Calculated properties

TS1 for Ga–N cleavage by H3PO4 in the GaN cluster model GaCl2(H2O)-NHGa(OH)2(H2O) in aqueous solution, 3 further explicit waters, etchant at 1 mol/L, a path on which the metal first binds the new group; at this point: Ga-O forms by B3LYP-D4/C-PCM => Ga–N_LG distance (LG: leaving group) 1.959 Å, magnitude of the unstable-mode frequency 70 cm⁻¹, interatomic distance r(Ga-O) for the developing bond 2.576 Å, ∠(incoming group···central atom–leaving group) 77 deg
intermediate of the Ga(NH2)2(NH3)-NHGa(NH2)2(NH3) + H3PO4 reaction (GaN cluster model, Ga–N cleavage, in water), 3 further explicit waters, etchant at 1 mol/L, a path on which the metal first binds the new group; at this point: with the bond whole and a new group other than water on the metal by B3LYP-D4/C-PCM => Ga–N_LG distance (LG: leaving group) 2.088 Å